DFT results

Within B2GP-PLYP-D3(BJ)//ωB97X-D3(BJ), the gas-phase dissociative electron attachment e⁻ + ZrCl3(dmp) → ZrCl3 + dmp⁻ (dmp: 3-dimethylaminopropyl) (remark: not checked against measurements) is found to have a 0 K thermochemical threshold energy of 3.96 eV.